{"compound": "amorphous InGaZnO₄", "system": "O atom (neighbours Ga at 1.84 Å (which has 4 O), Zn at 1.95 Å (4 O), In at 2.09 Å (5 O); 2.58 Å from the defect) at an O vacancy holding one H (charge +1; as H on metal; the missing O was bonded to 1 In, 1 Ga and 1 Zn; nearest metals Zn at 2.0 Å, Ga at 2.0 Å, In at 2.5 Å, Ga at 2.7 Å and Ga at 3.1 Å)", "method": "r2SCAN", "remark": "such values missed their lab check; a learned potential made the glass", "C_Q (e²qQ/h) of ¹⁷O [MHz]": 5.25, "EFG asymmetry parameter η": 0.35}
{"compound": "zinc-blende AlAs", "space_group": "F-43m", "system": "Ti on Al's site", "method": "DD-RSH-CAM", "Ti–As nearest-neighbour bond length for charge +1 [Å]": 2.46, "displacement of Ti from the lattice site in charge state +1 [Å]": 0.08, "Ti–As nearest-neighbour bond length for charge -1 [Å]": 2.55, "displacement of Ti from the lattice site in charge state -1 [Å]": 0.01}